Computed values

Task: estimate the r2SCAN+D3(BJ) result for a 2D sheet of rhombohedral HTe<sub>2</sub>V (No. 160) (1-layer-thick film).
Answer: hole mass (harmonic mean over directions) 0.360 m_e